{"formula": "BiInS", "sg": "C2/m", "xc": "HSE06", "computed direct band gap [eV]": 0.78}
{"formula": "Pd20Sb7", "sg": "R-3", "xc": "RPBE", "E_ads(O) from RPBE [eV]": 1.65}
{"formula": "Ag2CdSnSe2S2", "sg": "Pc", "xc": "a search for surface states (r2SCAN+rVV10)", "computed total in-gap energy width of surface states [eV]": 0.04, "computed in-gap extent of occupied surface states above the bulk VBM [eV]": 0.04, "computed energy depth to which empty surface states extend into the bandgap [eV]": 0.00}
{"formula": "KLaSi(CN2)4", "sg": "P21212", "xc": "r2SCAN+rVV10", "shear modulus of elasticity [GPa]": 19, "Young's modulus E [GPa]": 50}
{"formula": "orthorhombic Gd2TiO5", "xc": "r2SCAN+U", "ΔG_OH* [eV]": 1.58, "reaction Gibbs energy ΔG of the OH-to-O step [eV]": 2.40}
{"formula": "InAlO3", "sg": "P63/mmc", "case": "sulfur interstitial (S_i)", "xc": "r2SCAN, against HSE06's band edges", "donor level below the CBM [eV]": 2.34, "acceptor level position above Ev [eV]": 2.77, "min(ET − EV, EC − ET) for the deepest defect level [eV]": 1.71}
{"formula": "Ag16MnGe7O24", "sg": "P1", "case": "(110) facet", "xc": "r2SCAN", "surface energy [J/m^2]": 0.7}
{"formula": "Ag2MgGeSe4", "sg": "I-4", "xc": "r2SCAN+rVV10", "lowest formation energy of an AB + BA antisite defect pair [eV]": 0.27}
{"formula": "ZnTa2O6", "sg": "Pbcn", "case": "zirconium interstitial (Zr_i)", "xc": "r2SCAN, against HSE06's band edges", "min(ET − EV, EC − ET) for the deepest defect level [eV]": 0.59}
{"formula": "kesterite Ag2ZnGeS4", "sg": "I-4", "xc": "r2SCAN+rVV10", "bulk modulus B0 [GPa]": 69}
{"formula": "NiSb2O6", "sg": "P42/mnm", "xc": "r2SCAN", "density ρ [g/cm3]": 6.60, "E_hull (compound itself excluded from the hull) [meV/atom]": -131, "cohesion energy [eV atom⁻¹]": 4.50}
{"formula": "Zn3N2", "sg": "Ia-3", "xc": "r2SCAN", "ε_elec from r2SCAN": 11.26}
{"formula": "La(HCO2)3", "sg": "R3m", "case": "(11-20) facet", "xc": "r2SCAN", "ionization energy [eV]": 7.0}
{"formula": "Sc3Mo2Ge3", "sg": "P63/mcm", "xc": "r2SCAN", "density ρ [g/cm3]": 6.45, "E_hull (compound itself excluded from the hull) [meV/atom]": 18, "cohesion energy [eV atom⁻¹]": 5.04, "D(EF) [per eV per atom]": 0.49}
{"formula": "Y2MoO6", "sg": "C2/c", "case": "(42-1) surface", "xc": "HSE06, as a correction to r2SCAN", "remark": "about 1.6 eV more on a face of like energy", "HSE06 electron affinity [eV]": 3.60, "HSE06 ionisation potential (IP) for the lowest-energy facet [eV]": 7.24}
{"formula": "ScGeTe3", "sg": "R-3", "xc": "r2SCAN+rVV10", "density ρ [g/cm3]": 5.33, "E_hull (compound itself excluded from the hull) [meV/atom]": -24, "cohesion energy [eV atom⁻¹]": 3.91}
{"formula": "CuAl7Ru8O32", "sg": "P-1", "xc": "r2SCAN", "atomic volume [Å3/atom]": 10}
{"formula": "HfNi2Si3", "sg": "I4/mmm", "xc": "r2SCAN", "density ρ [g/cm3]": 7.65, "E_hull (compound itself excluded from the hull) [meV/atom]": -4, "cohesion energy [eV atom⁻¹]": 5.61, "D(EF) [per eV per atom]": 0.30}
{"formula": "mullite-type PrMn2O5", "case": "(100) facet", "xc": "r2SCAN+U", "adsorption energy E_ads of NH3 on a surface metal or metalloid cation [eV]": -1.07}
{"formula": "Ag2GeO3", "sg": "P212121", "xc": "HSE06", "computed direct band gap [eV]": 1.31}
{"formula": "Bi2O2Te", "sg": "I4/mmm", "case": "face: (0 0 1)", "xc": "a learned potential, on slabs that it relaxed and DFT didn't", "mean surface energy γ of the equilibrium morphology (slabs relaxed by ML force field, not by DFT) [J/m^2]": 0.58, "area fraction of the dominant facet family in the Wulff shape (MLIP-relaxed slabs, no DFT relaxation) [%]": 30, "Wulff shape flatness (MLIP-relaxed slabs, no DFT relaxation)": 1.1, "equilibrium crystal shape (ECS) elongation from MLFF-relaxed slabs without DFT relaxation": 1, "Wulff particle sphericity Ψ (surface slabs relaxed by a machine-learning force field, not DFT)": 0.97, "relative area of the {001} form in the equilibrium morphology (slabs optimised with a machine-learning force field, not by DFT) [%]": 0.00}
{"formula": "Mg3Ga2Ge3", "sg": "Pnma", "case": "(001) surface, another cut", "xc": "r2SCAN", "surface energy [J/m^2]": 0.7}
{"formula": "InAl4Sb5", "sg": "Imm2", "xc": "HSEsol", "ΔEf [eV atom⁻¹]": -0.2}
{"formula": "LiSbO3", "sg": "Pnna", "case": "(101) facet", "xc": "r2SCAN", "surface energy [J/m^2]": 1.4}